According to r2SCAN+rVV10, the reaction O-GaMe2* + iPrOH → O-GaMe(OiPr)* + CH4 (co-reactant's ligand exchange; following O-H* + GaMe3 → O-GaMe2* + CH4; the grafted Ga is bonded to one O and one OH of the surface) on α-cristobalite SiO2(101) at a hydroxyl coverage of 4.9 nm⁻² (one OH per silanol Si) (calculated in a cell of 1.63 square nanometers) has a zero-point correction to the activation barrier (from the adsorbed state) of -0.19 eV, a zero-point correction to the transition-state energy (relative to the separated reactants) of -0.16 eV, a zero-point correction to the adsorption energy before reaction of 0.03 eV and a zero-point correction to the reaction energy (from the separated reactants to the separated products) of -0.05 eV.